Simulation summary

When an In atom (with a share of the trapped electrons; neighbours O at 2.17, 2.25 and 2.48 Å; nearest metal Zn at 2.65 Å; 3.49 Å from the defect) at interstitial H (charge -1; as a hydroxyl; nearest metals Ga at 2.5 Å, Zn at 2.6 Å, Zn at 2.7 Å, In at 2.7 Å and Zn at 2.8 Å) in non-crystalline InGaZnO₄ formed by cooling at 270 kelvin per picosecond is calculated with HSE06 on r2SCAN geometries (remark: such values missed their lab check, which had only other elements; a learned potential made the glass; it may ionize in a larger cell; metals trap two of the electrons, and in HSE06 such forms are almost never as stable as charge +1; includes a lasting rearrangement of the glass; the sign means little, as η is near 1), the quadrupole coupling C_Q of ¹¹⁵In is 371 MHz and the field-gradient asymmetry η is 0.94.